First-principles data

[GGA-PBE] Cu4HfSnO8 (P2/m): average DOS within approximately ±0.4 eV of the Fermi level = 0.603 states/eV per atom
[GGA-PBEsol] YLuSi2O7 (C2): atomic volume = 12.7 Å³/atom
[PET-OMat-S (machine-learned potential)] BiTaSe4 (P2/m) (remark: doubtful: it includes the strain energy of another functional's geometry): formation energy = -0.49 eV per atom
[PET-OMat-S+D3(BJ) (machine-learned potential)] In5GaP6 (Pm): lowest zone-center optical phonon frequency (negative if imaginary) = 44.82 cm-1
[MACE-MPA-0 (machine-learned potential)] ReMoO6 (Pmm2): atomic volume = 14.0 Å³/atom
[GGA-PBE] MgZn5O6 (P-4m2), uniaxially strained by -0.75% along [100]: strain energy per atom = 0.298 meV atom⁻¹, uniaxial stress (tension positive) = -0.943 GPa
[GGA-PBE] In3Cu5O4 (C2/m), at 10 gigapascals: density ρ = 7.255 g/cm3, ⟨d_NN⟩ = 1.993 Å, shortest Cu–neighbor distance in the first coordination shell = 1.851 Å, maximum distance from Cu to its first-shell neighbors = 1.870 Å, volumetric strain = -21.83 %
[MACE-MPA-0 (machine-learned potential)] PdTi3Ge2Si2 (Pm): Hill-averaged shear modulus G_H = 33.87 GPa, aggregate Young's modulus Y (VRH) = 91.61 GPa, Voigt-Reuss-Hill Poisson ratio ν_VRH = 0.352, aggregate compressional wave velocity V_P = 5.067 km s⁻¹, S-wave velocity of the polycrystalline material = 2.418 km s⁻¹, Debye temperature Θ_D from the average sound velocity = 320.1 K
[r²SCAN] ZrW3C4 (R-3m): elastic modulus C33 = 535.5 GPa, elastic modulus C44 = 238.5 GPa, Voigt-Reuss-Hill Poisson ratio ν_VRH = 0.268, aggregate compressional wave velocity V_P = 6.700 km s⁻¹, S-wave velocity of the polycrystalline material = 3.772 km s⁻¹, Debye temperature Θ_D from the average sound velocity = 563.1 K
[CHGNet 0.3.0 (machine-learned potential)] Fe3TeO6 (R-3) (remark: not the ground state; doubtful: it relaxed to a cell whose proportions differ from the given one's by over 8%): atomic volume = 12.1 Å³/atom
[mBJ] La2ScAlS6 (P4/mmm) (remark: doubtful): hole effective mass (harmonic mean over directions) = 0.695 mₑ
[PET-MAD-S 1.6 (machine-learned potential)] Cd5Zn3S7Se (R3m): elastic modulus C44 = 16.70 GPa, Voigt-Reuss-Hill Poisson ratio ν_VRH = 0.356, aggregate compressional wave velocity V_P = 4.350 km s⁻¹, S-wave velocity of the polycrystalline material = 2.058 km s⁻¹, Debye temperature Θ_D from the average sound velocity = 240.7 K
[r²SCAN] Ba2ZrSnSe6 (P4/mmm): average DOS within approximately ±0.2 eV of the Fermi level = 0.351 states/eV per atom
[WC] KYHf2O6 (P4/mmm): m_e* = 0.49 mₑ
[GGA-PBE] LuTiSeO6 (P312), at 8 GPa (remark: doubtful: the average over energy may be far from the value at the Fermi level itself, and can even change the other way): average DOS within approximately ±0.2 eV of the Fermi level = 0.474 states/eV per atom
[PBE+D3(BJ)] lithium tellurite (Li2TeO3) (Cmm2) (remark: doubtful): m_e* = 0.80 mₑ
[PET-OMAD-S (machine-learned potential)] Na2LiF3 (P-3m1), biaxially strained by +2% in the (0001) plane: atomic volume = 11.3 Å³/atom
[GGA-PBEsol] Ga2Al2PAs3 (Amm2): formation energy = -0.40 eV per atom
[GFN1-xTB (tight binding)] multilayer Ti3C2 MXene: atomic volume = 12.3 Å³/atom
[r²SCAN] PdAu2In3 (R3m), at 2 GPa: calculated bandgap energy = 0.00 eV
[r²SCAN] lanthanum digermanide (LaGe2) (I4/mmm): average DOS within approximately ±0.2 eV of the Fermi level = 0.400 states/eV per atom, Fermi velocity averaged over the Fermi surface = 7.366 10⁵ m/s
[optB88-vdW] PbGe4 (I-4m2), +2.4% biaxial strain in the (001) plane (remark: doubtful): average DOS within approximately ±0.2 eV of the Fermi level = 0.167 states/eV per atom
[GGA-PBE] CaHfO2S (P4/mmm), at 3 GPa: calculated direct gap E_g,dir = 2.794 eV
[GGA-PBEsol] TiWRu2 (P4/mmm), biaxially strained by -4.5% in the (001) plane: average DOS within approximately ±0.2 eV of the Fermi level = 0.678 states/eV per atom, Fermi velocity averaged over the Fermi surface = 5.181 10⁵ m/s